Simulation summary

According to HSE06 on r2SCAN geometries, a Zn atom (bonded to 3 O and 1 H; to 4 O without the defect; 1.90 Å from the defect) at an O vacancy holding one H (charge -1; as H on metal; the missing O was bonded to 1 Ga and 3 Zn; nearest metals Zn at 1.8 Å, Zn at 1.9 Å, Ga at 2.3 Å, Zn at 2.4 Å and Zn at 3.3 Å) in amorphous Ga-Zn oxide (Ga:Zn = 1:2) (remark: such values missed their lab check; a learned potential made the glass; metals trap two of the electrons, and in HSE06 such forms are almost never as stable as charge +1; includes a lasting rearrangement of the glass) has a quadrupole coupling C_Q of ⁶⁷Zn of 32.3 MHz. According to r²SCAN, a Zn atom (bonded to 4 O; 3.81 Å from the defect) at an O vacancy (charge 0; the missing O was bonded to 1 Ga and 2 Zn; nearest metals Ga at 1.5 Å, Zn at 1.5 Å, Zn at 2.2 Å, Zn at 3.2 Å and Zn at 3.6 Å) in Ga-Zn-O in the amorphous phase (Ga:Zn at. ratio 1:5) (remark: such values missed their lab check; a learned potential made the glass) has a quadrupole coupling C_Q of ⁶⁷Zn of 27.7 MHz and a field-gradient asymmetry η of 0.50. According to r²SCAN, a Zn atom (bonded to 4 O; 2.46 Å from the defect) at an O vacancy holding one H (charge +1; as H on metal; the missing O was bonded to 4 Zn; nearest metals Zn at 1.9 Å, Zn at 1.9 Å, Zn at 2.0 Å, Zn at 2.5 Å and Zn at 3.5 Å) in amorphous In-Zn oxide (In:Zn = 1:2) (remark: such values missed their lab check; a learned potential made the glass) has a quadrupole coupling C_Q of ⁶⁷Zn of -18.1 MHz and a field-gradient asymmetry η of 0.71. At the r²SCAN level, a Zn atom (neighbours O at 1.92, 2.11 and 2.14 Å; H at 1.57 Å; nearest metal Ga at 2.85 Å; 1.57 Å from the defect) at an O vacancy holding one H (charge -1; as H on metal; the missing O was bonded to 1 Ga and 2 Zn; nearest metals Zn at 1.5 Å, Zn at 2.1 Å, Ga at 2.7 Å, Ga at 2.9 Å and Ga at 3.4 Å) in Ga-Zn-O in the amorphous phase (Ga:Zn at. ratio 1:1) (remark: such values missed their lab check; a learned potential made the glass; metals trap two of the electrons) shows a quadrupole coupling C_Q of ⁶⁷Zn of -31.6 MHz and a field-gradient asymmetry η of 0.66. At the r²SCAN level, a Zn atom (bonded to 4 O; 3.67 Å from the defect) at an O vacancy holding one H (charge -1; as H on metal; the missing O was bonded to 1 In and 2 Zn; nearest metals Zn at 1.8 Å, In at 2.4 Å, Zn at 2.4 Å, In at 3.4 Å and Zn at 3.7 Å) in amorphous In-Zn oxide (In:Zn = 1:1) (remark: such values missed their lab check; a learned potential made the glass; it may ionize in a larger cell; metals trap two of the electrons, and in HSE06 such forms are almost never as stable as charge +1) shows a quadrupole coupling C_Q of ⁶⁷Zn of 17.1 MHz and a field-gradient asymmetry η of 0.60. At the LAK on r2SCAN geometries level, a Zn atom (bonded to 5 O at 1.93 to 2.46 Å) in Ga-Zn-O in the amorphous phase (Ga:Zn at. ratio 2:1) (defect-free, quenched sample 7) (remark: such values missed their lab check; a learned potential made the glass) shows a quadrupole coupling C_Q of ⁶⁷Zn of -14.8 MHz. At the r2SCAN with semicore states level, a Zn atom (bonded to 4 O at 1.94 to 2.03 Å) (the 3rd highest in coupling of 3 such) in In-Zn-O in the amorphous phase (In:Zn at. ratio 1:5) (defect-free, quenched sample 6) (remark: such values missed their lab check; a learned potential made the glass) shows a quadrupole coupling C_Q of ⁶⁷Zn of 13.1 MHz. At the r²SCAN level, a Zn atom (bonded to 4 O; 2.48 Å from the defect) at interstitial H (charge +1; as a hydroxyl; nearest metals Zn at 2.3 Å, Zn at 2.5 Å, Zn at 2.5 Å, Zn at 2.6 Å and Ga at 2.8 Å) in a-In–Ga–Zn–O with cation ratio In:Ga:Zn = 2:1:3 (remark: such values missed their lab check; a learned potential made the glass) shows a quadrupole coupling C_Q of ⁶⁷Zn of 26.6 MHz and a field-gradient asymmetry η of 0.50. According to LAK on r2SCAN geometries, a Zn atom (bonded to 4 O; 3.40 Å from the defect) at an O vacancy holding one H (charge -1; as H on metal; the missing O was bonded to 1 In and 3 Zn; nearest metals Zn at 1.5 Å, Zn at 1.9 Å, In at 2.2 Å, Zn at 2.7 Å and Zn at 2.9 Å) in In-Zn-O in the amorphous phase (In:Zn at. ratio 1:3) (remark: such values missed their lab check; a learned potential made the glass; it may ionize in a larger cell; metals trap two of the electrons, and in HSE06 such forms are almost never as stable as charge +1) has a quadrupole coupling C_Q of ⁶⁷Zn of -15.9 MHz. At the LAK on r2SCAN geometries level, a Zn atom (bonded to 4 O at 1.90 to 1.98 Å) in a-In–Ga–Zn–O with cation ratio In:Ga:Zn = 5:1:6 (defect-free, quenched sample 6) (remark: such values missed their lab check; a learned potential made the glass) shows a quadrupole coupling C_Q of ⁶⁷Zn of 18.5 MHz. According to r²SCAN, a Zn atom (bonded to 4 O; 3.31 Å from the defect) at interstitial H (charge +1; as a hydroxyl; nearest metals Zn at 2.5 Å, Ga at 2.5 Å, Zn at 2.5 Å, In at 2.7 Å and In at 2.7 Å) in a-In–Ga–Zn–O with cation ratio In:Ga:Zn = 2:1:2 (remark: such values missed their lab check; a learned potential made the glass; includes a lasting rearrangement of the glass) has a quadrupole coupling C_Q of ⁶⁷Zn of 22.1 MHz and a field-gradient asymmetry η of 0.66. At the r²SCAN level, a Zn atom (bonded to 4 O; 3.07 Å from the defect) at interstitial H (charge -1; as H on metal; nearest metals Zn at 1.6 Å, Ga at 2.2 Å, Ga at 2.6 Å, Ga at 3.0 Å and Zn at 3.1 Å) in a-In–Ga–Zn–O with cation ratio In:Ga:Zn = 1:1:4 (remark: such values missed their lab check; a learned potential made the glass; usually not the lowest form at this charge; includes a lasting rearrangement of the glass) shows a quadrupole coupling C_Q of ⁶⁷Zn of 19.5 MHz and a field-gradient asymmetry η of 0.47. At the LAK on r2SCAN geometries level, a Zn atom (bonded to 4 O; 3.36 Å from the defect) at an O vacancy (charge +2; the missing O was bonded to 1 In, 1 Ga and 1 Zn; nearest metals Zn at 1.9 Å, In at 2.2 Å, Zn at 2.5 Å, Ga at 3.1 Å and Zn at 3.4 Å) in amorphous InGaZnO4 (cooled at 270 K/ps) (remark: such values missed their lab check; a learned potential made the glass; includes a lasting rearrangement of the glass) shows a quadrupole coupling C_Q of ⁶⁷Zn of 28.4 MHz. At the LAK on r2SCAN geometries level, a Zn atom (bonded to 4 O; to 5 O without the defect; 2.18 Å from the defect) at an O vacancy with one H 3.1 Å away (charge -1; as H on metal; the missing O was bonded to 1 In, 1 Ga and 2 Zn; the metals nearest to the vacant site are In at 1.7 Å, In at 2.1 Å, Zn at 2.2 Å, Ga at 2.7 Å and Zn at 3.2 Å) in a-In–Ga–Zn–O with cation ratio In:Ga:Zn = 1:1:2 (remark: such values missed their lab check; a learned potential made the glass; metals trap two of the electrons, and in HSE06 such forms are almost never as stable as charge +1; includes a lasting rearrangement of the glass) shows a quadrupole coupling C_Q of ⁶⁷Zn of 43.6 MHz. At the r²SCAN level, a Zn atom (neighbours O at 1.93, 1.94 and 2.05 Å; H at 1.62 Å; nearest metal Ga at 3.11 Å; 1.62 Å from the defect) at an O vacancy holding one H (charge -1; as H on metal; the missing O was bonded to 2 Ga and 1 Zn; nearest metals Ga at 1.5 Å, Ga at 1.7 Å, Zn at 2.3 Å, Ga at 3.2 Å and Ga at 3.3 Å) in a-In–Ga–Zn–O with cation ratio In:Ga:Zn = 1:3:2 (remark: such values missed their lab check; a learned potential made the glass; metals trap two of the electrons, and in HSE06 such forms are almost never as stable as charge +1) shows a quadrupole coupling C_Q of ⁶⁷Zn of 23.4 MHz and a field-gradient asymmetry η of 0.43. According to HSE06 on r2SCAN geometries, a Zn atom (neighbours O at 1.85, 1.90 and 1.92 Å; nearest metal Zn at 3.07 Å; 2.31 Å from the defect) at an O vacancy (charge +2; the missing O was bonded to 1 Ga and 3 Zn; nearest metals Zn at 2.3 Å, Zn at 2.5 Å, Zn at 2.6 Å, Ga at 2.8 Å and Zn at 3.2 Å) in a-In–Ga–Zn–O with cation ratio In:Ga:Zn = 1:3:6 (remark: such values missed their lab check; a learned potential made the glass; includes a lasting rearrangement of the glass) has a quadrupole coupling C_Q of ⁶⁷Zn of 55.7 MHz and a field-gradient asymmetry η of 0.13. At the r2SCAN with semicore states level, a Zn atom (bonded to 5 O at 2.02 to 2.24 Å) in In-Zn-O in the amorphous phase (In:Zn at. ratio 2:1) (defect-free, quenched sample 8) (remark: such values missed their lab check; a learned potential made the glass) shows a quadrupole coupling C_Q of ⁶⁷Zn of -14.9 MHz.